First-principles data

crystal & space group & theory & hyperbolic spectral bandwidth Δ(ħω) [eV] & avg. Im ε$_{inter}$ for λ from 800 to 2500 nm \\
\hline
tetragonal BiSc$_2$O$_2$ & I4/mmm & DFT (r2SCAN) & 1.45 & 2.3 \\
tetragonal Mg$_5$ZnIn & P4/mmm & DFT (r2SCAN) & 0.00 & 40 \\
tetragonal CaY$_2$Al & P4/mmm & DFT (r2SCAN) & 0.00 & 30 \\
Sr2Pt3Al4Ge & P-4m2 & DFT (r2SCAN) & 0.00 & 35 \\
orthorhombic BaPt$_5$Si$_2$ & Immm & DFT (r2SCAN) & 0.00 & 36 \\
CaCu5-type NdPt$_5$ & - & DFT (r2SCAN) & 0.00 & 43 \\
tetragonal Y$_5$Ru$_4$Zn & P4/mmm & DFT (r2SCAN) & 0.00 & 16 \\
MnCoB2 & Pmc21 & DFT (r2SCAN) & 0.00 & 37 \\
orthorhombic Ta$_5$Nb$_6$Pt & Immm & DFT (r2SCAN) & 0.00 & 52 \\
HfZr5 & P-62m & DFT (r2SCAN) & 0.00 & 43 \\
tetragonal MgZr$_3$ & P4/mmm & DFT (r2SCAN) & 0.00 & 44 \\
tetragonal Y$_5$AgZn$_2$ & I4/mcm & DFT (r2SCAN) & 0.00 & 46 \\
orthorhombic AgZn & Cmcm & DFT (r2SCAN) & 0.00 & 13 \\
tetragonal Sc$_4$Ni$_5$Al & P4/mmm & DFT (r2SCAN) & 0.00 & 18 \\
trigonal Sr$_2$Ni$_3$CuGe$_2$ & P3m1 & DFT (r2SCAN) & 0.60 & 13 \\
tetragonal SmRh$_2$Ge$_2$ & I4/mmm & DFT (r2SCAN) & 0.00 & 30 \\
NaIr3B2 & P6/mmm & DFT (r2SCAN) & 0.00 & 23 \\
orthorhombic CaIr$_2$Zn$_3$ & Cmcm & DFT (r2SCAN) & 0.00 & 28 \\
orthorhombic CaPd$_5$In$_2$ & Immm & DFT (r2SCAN) & 0.00 & 35 \\
monoclinic Sr$_3$CuAu & C2/m & DFT (r2SCAN) & 0.00 & 32 \\
orthorhombic CaY$_5$Ag$_6$ & Cmmm & DFT (r2SCAN) & 0.00 & 27 \\
monoclinic MgPd$_3$Al$_9$ & C2/m & DFT (r2SCAN) & 0.00 & 65 \\
tetragonal Ca$_3$Ag$_2$In & P4/mmm & DFT (r2SCAN) & 0.00 & 22 \\
Au2SbSe & R-3m & DFT (r2SCAN) & 0.00 & 48 \\